Computed values

crystal; symmetry; system; theory; remark; calculated surface gap [eV]
lanthanum copper oxide (La2Cu2O5); C2/c; (0 0 1)-oriented surface, Cu-terminated, with CuO2 beneath; DFT (r2SCAN); -; 0.28
B-type aluminum metaphosphate(0 1 1); -; AlO3-terminated, with P beneath; DFT (r2SCAN); -; 2.65
Y2O2(CN2); P63/mmc; (0001) surface, ending in O over Y; DFT (r2SCAN); -; 4.19
lanthanum calcium borate(1 0 0); C2; B-terminated, with O beneath; DFT (r2SCAN); -; 4.87
barium strontium calcium selenide (Ba2SrCaSe4); P2/m; (1 1 1)-oriented surface, Ba2SrCaSe4-terminated, with Ba2SrCaSe4 beneath; r2SCAN+rVV10; -; 2.27
C17H9Cl2NO3Pb; P-1; (100) surface, ending in Cl over H; r2SCAN+rVV10; -; 1.74
ordered MgTe0.75S0.25(0 1 0); Pmn21; Mg2Te2-terminated, with MgS beneath; r2SCAN+rVV10; -; 2.63
lanthanum magnesium niobium nitride (LaMg2NbN4); Pmn21; (2 3 0)-oriented surface, terminated by a half layer of La2Mg4Nb2N6, with N beneath; DFT (r2SCAN); -; 0.32
CuNbO3; P21/c; (100) surface, ending in O over CuNbO; DFT (r2SCAN); -; 0.83
beryllium tin antimonide (BeSnSb2); I-42d; (1 0 1)-oriented surface, terminated by a half layer of Sb, with Sn beneath; r2SCAN+rVV10; -; 0.23
C11H18CdO10(1 0 0); P-1; O-terminated, with H (out of CH2O), O, CH (out of CH2O), HO (out of CH2O), CHO (out of CH2O) and H beneath; r2SCAN+rVV10; -; 3.95
zirconium tetrachloride(1 0 0); P2/c; Cl-terminated, with Cl and Zr beneath; r2SCAN+rVV10; -; 3.92
SrAg2S2; P-3m1; (10-12) surface, ending in S over Ag; DFT (r2SCAN); -; 1.02
Sc2CF2(0001); R-3m; F-terminated, with Sc beneath; r2SCAN+rVV10; -; 1.21
SrMg2Sb2; P-3m1; (10-12) surface, ending in Sb over Mg; r2SCAN+rVV10; -; 1.31
CaAl6(SO4)4(OH)12(0001); R-3m; terminated by O (out of 4 O), with S, 3 O (out of 4 O) and 3 H beneath; r2SCAN+rVV10; -; 6.48
barium copper scandium sulfide (BaCuScS3); Cmcm; (1 0 0)-oriented surface, BaCuScS3-terminated, with BaCuScS3 beneath; DFT (r2SCAN); -; 1.06
strontium copper platinum oxide (Sr3CuPtO6); C2/c; (0 0 1)-oriented surface, terminated by a half layer of O, with a half layer of Pt, O, a half layer of O and Sr beneath; DFT (r2SCAN); -; 0.42
Ba2MgB2S6(0 0 1); C2/m; Ba-terminated, with 2 S beneath; DFT (r2SCAN); -; 2.16
barium samarium platinum oxide (BaSm2PtO5); P4/mbm; (1 0 1)-oriented surface, Sm-terminated, with 2 O beneath; DFT (r2SCAN); 4f levels left out; 1.30
lanthanum bismuth oxide (LaBiO4); C2/c; (0 2 1)-oriented surface, terminated by a half layer of O, with O, a half layer of O and O beneath; DFT (r2SCAN); -; 0.78
tetragonal silicon disulfide(1 1 0); I-42d; S-terminated, with Si beneath; DFT (r2SCAN); -; 2.82
ordered Ba0.5Ca0.5O(0 0 1); Pnma; O-terminated, with Ca beneath; DFT (r2SCAN); -; 3.06
BaSrSn; Pnma; (100) surface, ending in Ba over Sr; DFT (r2SCAN); -; 0.31
calcium orthostannate(1 1 0); Pbam; Ca-terminated, with O beneath; DFT (r2SCAN); -; 2.32
Sr2Bi2O2Se3(0 0 1); C2/m; terminated by a half layer of Se, with Bi beneath; DFT (r2SCAN); -; 1.35
CBTS(0001); P3121; terminated by a half layer of Ba, with S beneath; DFT (r2SCAN); -; 0.76
calcium tungsten fluoride (CaWF5); C2/c; (1 1 -1)-oriented surface, terminated by a half layer of W, with 2 F beneath; r2SCAN+U; -; 1.51
BaMnB2O5; P21/c; (001) surface, ending in Mn over O; r2SCAN+U; -; 2.40
rock-salt CsH; Fm-3m; (110) surface, ending in half a plane of CsH over CsH; r2SCAN+rVV10; -; 2.55
HfZr3O8; P-1; (10-2) surface, ending in 4 O over 2 O; DFT (r2SCAN); -; 4.05
potassium titanium fluoride (K2TiF5); Pnma; (0 1 0)-oriented surface, terminated by a half layer of K2F, with F beneath; r2SCAN+U; -; 1.49